First-principles data

Q: What does r2SCAN with semicore states give for a Zn atom (bonded to 4 O at 1.90 to 2.11 Å) (the lower in coupling of 2 such) in amorphous InGaZnO4 (cooled at 270 K/ps) (defect-free, quenched sample 2) (remark: such values missed their lab check; a learned potential made the glass)?
A: The ⁶⁷Zn NMR quadrupolar coupling parameter C_Q is -26.9 MHz.